Computed values

compound  symmetry  case  observed  theory  result
SnRuTeO₇  P2₁/c, monoclinic  -  -  r²SCAN+rVV10  ρ_calc 6.82 g/cm³; crystal binding energy relative to isolated atoms 4.59 eV atom⁻¹
NbWMn₄  F-43m, cubic  -  -  r²SCAN  ρ_calc 9.77 g/cm³; formation energy with respect to competing phases 104 meV per atom; crystal binding energy relative to isolated atoms 4.47 eV atom⁻¹; N(EF) 1.18 per eV per atom
Na2FeIrO6  R3  -  -  r²SCAN+U  ρ_calc 5.29 g/cm³; formation energy with respect to competing phases 46 meV per atom
In₄Sn₃O₁₂  P-1, triclinic  no spin  In4Sn3O12 (rhombohedral, R-3): density 7.303 g/cm³ (calculated X-ray density, X-ray diffraction)  r²SCAN+rVV10  ρ_calc 7.28 g/cm³; crystal binding energy relative to isolated atoms 4.81 eV atom⁻¹